{"formula": "O vacancy close to the o-Hf0.5Zr0.5O2(100)/a-SiO2 heterointerface", "case": "in orthorhombic Hf0.5Zr0.5O2, 0.3 Å from interface 1", "xc": "HISS", "remark": "one site in one model; the same calculation in HSE06 missed its lab check", "(+2/0) charge transition level above the VBM of orthorhombic Hf0.5Zr0.5O2 [eV]": 4.54, "(0/-1) charge transition level above the VBM of orthorhombic Hf0.5Zr0.5O2 [eV]": 5.72, "(-1/-2) charge transition level above the VBM of orthorhombic Hf0.5Zr0.5O2 [eV]": 5.80}